First-principles data

At the LDA level, Ruddlesden-Popper-type Ca3Zr2O7 (orthorhombic Cmc2_1, stress-free, axes of the undistorted Ruddlesden-Popper cell, a ≤ b) (remark: this method missed its lab check) shows a lattice constant a of 3.987 Å, a lattice constant b of 3.987 Å, a lattice constant c of 19.472 Å and a volume per formula unit of 154.68 Å³.